When CaCu₂SiP (space group I4mm) is calculated with rSCAN, the E_form is -0.58 eV atom⁻¹.
We ran r²SCAN on monoclinic wolframite-type CuWO4 (space group P2/c) (remark: not the ground state) and found that its E_form is -1.78 eV atom⁻¹. Experiment gives CuWO4 (P-1) a formation enthalpy of -1105 kJ/mol, or -1.9088 eV/atom (298 K).
When Mg₂Si₃ (space group Pnnm) is calculated with optB88-vdW, the E_form is 0.25 eV atom⁻¹.
We ran LDA on Pb4GeS3Se2 (space group I4mm) and found that its E_form is -0.50 eV atom⁻¹.
When CdZnSeTe (space group P3m1) is calculated with GGA-PBEsol, the E_form is -0.45 eV atom⁻¹.
We ran HSE on MgLi₂SiSe₄ (space group I4̄2m) and found that its E_form is -1.10 eV atom⁻¹.
We ran MACE-MPA-0 (machine-learned potential) on In₃BAsSb₃ (space group R3m) and found that its E_form is 0.15 eV atom⁻¹.
When ZrTi₃O₂S₂ (space group P3m1) is calculated with SevenNet-0 (machine-learned potential) (remark: doubtful: it relaxed to a cell whose proportions differ from the given one's by over 8%), the E_form is -1.80 eV atom⁻¹.